## Be$_{2}$Si$_{2}$AsP$_{3}$ in C2, monoclinic
DFT-HSE06 results
density: 2.936 g/cm3
mean nearest-neighbour distance: 2.198 angstrom
unit-cell edge length a: 11.50 angstrom
b-axis lattice constant: 5.156 angstrom
c-axis lattice parameter: 5.161 angstrom
β (conventional cell): 116.5 deg

## wurtzite-derived Zn$_{2}$SbN$_{3}$
DFT-PBEsol results
density: 6.327 g/cm3
mean nearest-neighbour distance: 2.001 angstrom
unit-cell edge length a: 9.969 angstrom
b-axis lattice constant: 5.742 angstrom
c-axis lattice parameter: 5.402 angstrom
mean Sb–neighbor distance (4 nearest neighbors): 2.017 angstrom

## FeRu3Al12 in Amm2
DFT-HSE06 results
density: 4.269 g/cm3
mean nearest-neighbour distance: 2.403 angstrom
unit-cell edge length a: 6.478 angstrom
b-axis lattice constant: 9.062 angstrom
c-axis lattice parameter: 9.050 angstrom
mean Fe–neighbor distance (9 nearest neighbors): 2.457 angstrom

## intermetallic Sc$_{2}$Mn$_{3}$Cd$_{4}$ in Fmmm, orthorhombic
DFT-r2SCAN results
density: 6.681 g/cm3
mean nearest-neighbour distance: 2.808 angstrom
unit-cell edge length a: 5.258 angstrom
b-axis lattice constant: 9.491 angstrom
c-axis lattice parameter: 14.03 angstrom
mean Cd–neighbor distance (13 nearest neighbors): 3.124 angstrom

## Zr$_{8}$Se$_{3}$S in Imm2, orthorhombic
DFT-r2SCAN results
density: 6.408 g/cm3
mean nearest-neighbour distance: 2.734 angstrom
unit-cell edge length a: 3.493 angstrom
b-axis lattice constant: 24.45 angstrom
c-axis lattice parameter: 6.060 angstrom
mean S–neighbor distance (6 nearest neighbors): 2.696 angstrom

## titanium niobium cobalt silicide (Ti$_{3}$NbCo$_{4}$Si$_{4}$) in Pm, monoclinic
DFT-r2SCAN results
density: 5.596 g/cm3
mean nearest-neighbour distance: 2.376 angstrom
unit-cell edge length a: 6.604 angstrom
b-axis lattice constant: 3.809 angstrom
c-axis lattice parameter: 7.238 angstrom
β (conventional cell): 107.7 deg

## intermetallic FeCo$_{3}$ in Pm$\bar{3}$m, cubic
DFT-PBEsol results
density: 9.079 g/cm3
mean nearest-neighbour distance: 2.469 angstrom
mean Fe–neighbor distance (12 nearest neighbors): 2.469 angstrom
mean Co–neighbor distance (12 nearest neighbors): 2.469 angstrom

## Y2TeSe2 in C2/m
DFT-HSE06 results
density: 4.973 g/cm3
mean nearest-neighbour distance: 2.885 angstrom
unit-cell edge length a: 7.344 angstrom
b-axis lattice constant: 12.39 angstrom
c-axis lattice parameter: 7.353 angstrom
β (conventional cell): 112.4 deg

## HfZr5Fe8In2 in C2/m
DFT-r2SCAN results
density: 8.896 g/cm3
mean nearest-neighbour distance: 2.657 angstrom
unit-cell edge length a: 14.66 angstrom
b-axis lattice constant: 4.424 angstrom
c-axis lattice parameter: 7.663 angstrom
β (conventional cell): 100.0 deg

## barium strontium niobium oxide (BaSr$_{4}$Nb$_{4}$O$_{15}$) in P3m1, trigonal
DFT-HSE06 results
density: 5.633 g/cm3
mean nearest-neighbour distance: 2.055 angstrom
unit-cell edge length a: 5.677 angstrom
c-axis lattice parameter: 11.61 angstrom
mean Ba–neighbor distance (12 nearest neighbors): 2.919 angstrom
mean Sr–neighbor distance (12 nearest neighbors): 2.842 angstrom

## Hf6Nb6Sn3Si in R-3
DFT-r2SCAN results
density: 10.67 g/cm3
mean nearest-neighbour distance: 2.703 angstrom
unit-cell edge length a: 7.658 angstrom
c-axis lattice parameter: 18.50 angstrom
mean Si–neighbor distance (12 nearest neighbors): 2.910 angstrom
mean Sn–neighbor distance (12 nearest neighbors): 3.051 angstrom

## intermetallic Ag$_{12}$In$_{3}$Au in Im$\bar{3}$m, cubic
DFT-r2SCAN results
density: 10.53 g/cm3
mean nearest-neighbour distance: 2.934 angstrom
unit-cell edge length a: 8.335 angstrom
mean In–neighbor distance (12 nearest neighbors): 2.952 angstrom
mean Au–neighbor distance (12 nearest neighbors): 2.931 angstrom

## indium aluminum oxide (In$_{2}$Al$_{3}$O$_{8}$) in C2/m, monoclinic
DFT-r2SCAN results
density: 5.322 g/cm3
mean nearest-neighbour distance: 1.915 angstrom
unit-cell edge length a: 10.40 angstrom
b-axis lattice constant: 5.767 angstrom
c-axis lattice parameter: 4.882 angstrom
β (conventional cell): 110.8 deg

## Ni$_{2}$BiSbO$_{8}$ in Imm2, orthorhombic
DFT-r2SCAN results
density: 7.205 g/cm3
mean nearest-neighbour distance: 1.932 angstrom
unit-cell edge length a: 6.560 angstrom
b-axis lattice constant: 6.666 angstrom
c-axis lattice parameter: 6.073 angstrom
mean Bi–neighbor distance (6 nearest neighbors): 2.090 angstrom

## strontium calcium nickel sulfide (Sr$_{7}$CaNi$_{2}$S$_{12}$) in R32, rhombohedral
DFT-HSE06 results
density: 3.740 g/cm3
mean nearest-neighbour distance: 2.565 angstrom
unit-cell edge length a: 11.34 angstrom
c-axis lattice parameter: 13.83 angstrom
mean Ca–neighbor distance (6 nearest neighbors): 2.800 angstrom
mean Sr–neighbor distance (6 nearest neighbors): 3.013 angstrom

## BaSrO2 in Cmmm
DFT-HSE06 results
density: 4.284 g/cm3
unit-cell edge length a: 9.590 angstrom
b-axis lattice constant: 9.972 angstrom
c-axis lattice parameter: 4.166 angstrom
mean Ba–neighbor distance (4 nearest neighbors): 2.559 angstrom
mean Sr–neighbor distance (4 nearest neighbors): 2.429 angstrom